Compound & Symmetry & Case & Functional & Remark & Result \\
\hline
Ca$_{3}$MgPd$_{8}$ & No. 8 & $\mathrm{V_{Pd}}^{0}$ center (site 4 of 4), 36-atom cell, from the pure elements & rev-vdW-DF2 & doubtful: it includes the strain energy of another functional's geometry & defect formation energy 1.62 eV \\
CrPd$_{8}$ & No. 139 & (100) surface, 12.3 Å film & r²SCAN & not the ground state & WF 4.73 eV \\
Zr5RuFe4 & P4/mmm & (101) surface, 12.4 Å film & GGA-PBEsol & - & net spin moment 0.31 Bohr magnetons per atom \\
Ca$_{5}$Mg & No. 123 & $\mathrm{V_{Mg}}^{0}$ center, 24-atom cell & GGA-PBEsol & - & density of states N(E) averaged over approximately E$_{F}$ ± 0.4 eV 1.163 states/eV per atom \\
P & No. 38 & - & r2SCAN+D3(BJ) & - & lattice parameter a 3.246 angstrom; b 9.941 angstrom; lattice constant c 7.868 angstrom \\
Pb$_{2}$CdSnTe$_{4}$ & No. 160 & $\mathrm{V_{Pb}}^{0}$ center (site 1 of 2), 32-atom cell, from the pure elements & HSE & doubtful: it includes the strain energy of another functional's geometry & defect formation energy 1.58 eV \\
L12 ScIr$_{3}$ & - & $\mathrm{Nb_{Sc}}$ center, 1 in 8 & HSE & - & ΔE$_{sub}$ -0.51 eV \\
SrPd$_{4}$Al$_{8}$ & No. 12 & - & r2SCAN+SOC & - & density of states N(E) averaged over approximately E$_{F}$ ± 0.4 eV 0.269 states/eV per atom \\
K$_{3}$H$_{2}$F & No. 71 & (100) surface, 5.8 Å film & GGA-PBEsol & - & specific surface energy 0.37 J m⁻² \\
GeSiS$_{3}$ & No. 14 & sheet, 2 layers & r²SCAN & - & ionization energy 6.06 eV \\
PtPbBi$_{6}$I$_{12}$ & No. 148 & $\mathrm{Br_{I}}$ center (3-fold site), 1 in 24 & r2SCAN+D3(BJ) & - & lattice parameter a 15.98 angstrom; lattice constant c 11.02 angstrom; average distance from the impurity site to the 3 nearest atoms 3.055 angstrom; ΔV/V (per-atom volumes) -0.452 % \\
wurtzite BeO & P63mc & P substituting for O, 1 in 36 & r²SCAN & - & total magnetization of the cell 1 μB; maximum local spin moment 0.298 μB \\
ScAlN$_{2}$ & No. 99 & $\mathrm{V_{Al}}^{0}$ center (site 1 of 3), 48-atom cell & r²SCAN & - & average outward relaxation of the first-neighbor shell around the defect 0.203 angstrom; largest displacement of a host atom 0.235 angstrom \\
Sc5Co4Cu & P4/mmm & (110) surface, 4.3 Å film & r²SCAN & - & specific surface energy 1.62 J m⁻² \\
MgCd2S3 & Cm & - & DD-RSH-CAM & - & calculated widest DOS gap near the Fermi level E$_{F}$ 3.551 eV; calculated highest occupied to lowest unoccupied eigenvalue gap 3.551 eV \\
InGaSe$_{2}$ & No. 51 & sheet, 2 layers & rVV10 & - & EA 4.83 eV \\
Zr$_{4}$NiCu & No. 97 & - & GGA-PBEsol & - & calculated bandgap 0.00 eV \\
MnPt6Ni5 & P2/m & - & PBEsol+SOC & - & net spin moment 0.48 Bohr magnetons per atom \\
LaAg$_{4}$Al$_{2}$ & No. 139 & (100) surface, 7.0 Å film & r²SCAN & doubtful & density of states N(E) averaged over approximately E$_{F}$ ± 0.2 eV 0.495 states/eV per atom \\
Sn2SSe3 & Pmn21 & sheet, 2 layers & MGGAC & doubtful & EA 5.11 eV \\
LiO$_{2}$Cl & No. 138 & sheet, 3 layers & HSE06+D3 & - & average nearest-neighbor distance ⟨d$_{NN}$⟩ 1.655 angstrom; thickness between the outermost atoms 14.17 angstrom; average spacing between adjacent layers 5.201 angstrom \\
Hf3Ti3Si4 & Amm2 & - & r²SCAN & - & calculated density 7.954 g/cm³; average nearest-neighbor distance ⟨d$_{NN}$⟩ 2.563 angstrom; lattice parameter a 3.458 angstrom; b 9.750 angstrom; lattice constant c 9.802 angstrom; mean interatomic distance between hafnium and its 4 nearest neighbouring atoms 2.729 angstrom \\
Ti$_{2}$RhC & No. 166 & (11$\bar{2}$0) surface, 5.9 Å film & HSE & - & calculated bandgap 0.00 eV \\
La$_{3}$Zn$_{2}$Al & No. 123 & (110) surface, 13.0 Å film & optB88-vdW & doubtful: it includes the strain energy of another functional's geometry & specific surface energy 0.92 J m⁻² \\
Zr$_{2}$CuAg$_{3}$Si$_{4}$ & No. 21 & - & optPBE-vdW & - & formation energy -0.16 eV atom⁻¹ \\
CdAl$_{2}$Te$_{4}$ & No. 111 & $\mathrm{Zn_{Al}}$ center, 1 in 8 & rev-vdW-DF2 & doubtful: it includes the strain energy of another functional's geometry & ΔE$_{sub}$ 0.85 eV \\
InGa3Se2S2 & P-3m1 & neutral In vacancy, 48-atom cell, from the pure elements & r2SCAN+D3(BJ) & - & defect formation energy 3.13 eV \\
Ru$_{3}$Ir$_{2}$Co & No. 164 & (10$\bar{1}$0) surface, 6.9 Å film & GGA-PBEsol & - & density of states N(E) averaged over approximately E$_{F}$ ± 0.2 eV 1.360 states/eV per atom; near-E$_{F}$ spin polarization -1.83 %; maximum local spin moment 1.403 μB \\
La$_{2}$Ag$_{3}$Cu$_{2}$ & No. 12 & - & rVV10 & - & density of states N(E) averaged over approximately E$_{F}$ ± 0.4 eV 0.632 states/eV per atom \\
InGa$_{3}$As$_{2}$Sb$_{2}$ & No. 5 & $\mathrm{Ti_{In}}$ center, 1 in 4 & mBEEF & - & total magnetization of the cell 1 μB; maximum local spin moment 0.994 μB \\
AgIn2PSe2 & I-4m2 & S substituting for Se, 1 in 10 & HSE12 & - & calculated widest DOS gap near the Fermi level E$_{F}$ 1.191 eV; calculated highest occupied to lowest unoccupied eigenvalue gap 1.191 eV \\
SrHN & No. 62 & - & SG4 & doubtful: it includes the strain energy of another functional's geometry & formation energy -0.68 eV atom⁻¹ \\